Simulation summary

the reaction CH3N(CH3)CHCH2* → N(CH3)2* + CH2CH* on Ni/Si-terminated NiSi(010) (axes b < a < c) was studied in rev-vdW-DF2, where its TS C···N distance (bond cleavage) equals 2.29 Å, its ν‡ (magnitude of the imaginary frequency, fixed slab) equals 246 1/cm, its net Bader charge of the adsorbate at the transition state equals -1.57 e and its ZPVE correction to the forward barrier height equals -0.17 eV.